Formula, Space group, System, Method, Be-induced change in net cell magnetic moment (one atom added) [μ_B]
intermetallic La3Co, No. 62, Be interstitial (Be_i), r²SCAN, -1.36